Within HSE06+D3, FeN₃O₃Br (P6₃mc, #186) (pressurized to 2 GPa) is found to have a calculated VBM–CBM gap of 2.39 eV.

ZrSnPt₃Se₁₀ (P3m1, #156) (+1.6% biaxial strain in (0001), no Poisson relaxation) was studied in vdW-DF-C09, where its calculated VBM–CBM gap equals 0.00 eV.

ordered GaTa₀.₂₅Nb₀.₇₅O₄ (C2, #5) (ε = -3.6% along [001], all other strain components zero) was studied in HSE06, where its calculated VBM–CBM gap equals 4.96 eV.

Within HSE12, PdRh₃Ni₄As₂P₂ (Amm2, #38) is found to have a calculated VBM–CBM gap of 0.00 eV.

Within AM05, Ba₂Pt₃CuSn₄ (P4̄m2, #115) (ε_[001] = +1.5%, uniaxial) is found to have a calculated VBM–CBM gap of 0.00 eV.

Within DD-RSH-CAM, C₂H₁₈CdN₂O₁₂S₂ (P1̄, #2) (under biaxial strain of -0.8% in the (001) plane) is found to have a calculated VBM–CBM gap of 9.96 eV.

ordered Hf₀.₅Ti₀.₅O₂ (Pm, #6) was studied in HSE06, where its calculated VBM–CBM gap equals 3.92 eV. In the lab, Hf0.5Ti0.5O2 (orthorhombic, Pbcn) shows an optical gap of 3.42 eV (nanostructure, nanocrystalline sputtered film, allowed indirect transition, optical transmission).

Within HISS, Pt₂Cu₂Ga (R3̄m, #166) is found to have a calculated VBM–CBM gap of 0.00 eV.

Be₂BO₃H (R3̄c, #167) was studied in WC, where its calculated VBM–CBM gap equals 6.22 eV.

CsBrF₂ (R3̄m, #166) (lattice fixed to that of RbBrF₂) was studied in HSE06, where its calculated VBM–CBM gap equals 4.70 eV.

C₈H₇SbTe₂ (P2₁, #4) (under biaxial strain of -1.5% in the (001) plane) was studied in rVV10, where its calculated VBM–CBM gap equals 0.53 eV.

C26H10F4S4 (P21/c) (at 1 GPa) was studied in RS-DDH, where its calculated VBM–CBM gap equals 3.23 eV.